First-principles data

[r2SCAN+U+rVV10] TlFeCl5 (space group #2): largest on-site spin moment (sphere-integrated) = 3.88 μB
[r2SCAN+U] CaNiAs2O7 (space group #14): largest on-site spin moment (sphere-integrated) = 1.70 μB, ΔE (lowest non-altermagnetic order minus lowest altermagnetic order) = -1.6 meV per magnetic atom